[an independent-particle absorption spectrum (r²SCAN+U, shifted to HSE06's gap)] SrV2O5 [No. 59], gap: HSE06, wavelength: 589, thickness: 500: theoretical height of the onset of absorption above the band gap = 0.07 eV, refractive index at 589 nm = 2.03, birefringence at 589 nm = 0.135
[an independent-particle absorption spectrum (r²SCAN+rVV10, shifted to HSE06's gap)] Ga2SiSe [No. 122], gap: HSE06, wavelength: 2000, thickness: 500: theoretical height of the onset of absorption above the band gap = 0.20 eV, refractive index at 2000 nm = 3.26, birefringence at 2000 nm = 0.058
[an independent-particle absorption spectrum (r²SCAN, shifted to HSE06's gap)] C7H2N2S2F3 [No. 2], gap: HSE06, wavelength: 589, thickness: 500: theoretical height of the onset of absorption above the band gap = 0.02 eV, refractive index at 589 nm = 2.06, birefringence at 589 nm = 0.479
[an independent-particle absorption spectrum (r²SCAN, shifted to HSE06's gap)] MgZn2Te3 [No. 9], gap: HSE06, wavelength: 365, thickness: 500: theoretical height of the onset of absorption above the band gap = 0.04 eV, refractive index at 365 nm = 3.52, birefringence at 365 nm = 0.105
[r²SCAN+rVV10] Hg3ZnS4 [No. 215], gap: own, wavelength: 589, thickness: 500: theoretical height of the onset of absorption above the band gap = 0.08 eV, theoretical Kane energy of the transition across the least direct gap = 7.63 eV, refractive index at 589 nm = 2.93, birefringence at 589 nm = 0.000
[an independent-particle absorption spectrum (r²SCAN+rVV10, shifted to G0W0's gap)] CsSnSbTe3 [No. 11], gap: G0W0, wavelength: 589, thickness: 500: theoretical height of the onset of absorption above the band gap = 0.07 eV, refractive index at 589 nm = 4.06, birefringence at 589 nm = 1.043